Calculated properties

- Ba₂SrI₆ (#189): r2SCAN+rVV10 rms vibrational amplitude of barium along a single axis at T = 0 K 0.045 Å, rms vibrational amplitude of strontium along a single axis at T = 0 K 0.052 Å, rms vibrational amplitude of iodine along a single axis at T = 0 K 0.047 Å
- monoclinic GaTe (C2/m): r2SCAN+rVV10 and r2SCAN Fröhlich coupling constant α for electrons 0.275, electron polaron stabilization energy 6.3 meV, polaron mass for electrons 0.25 mₑ, Fröhlich electron-phonon coupling parameter for holes 0.409, binding energy E_pol of a hole polaron 9.5 meV, h⁺ polaron eff. mass 0.43 mₑ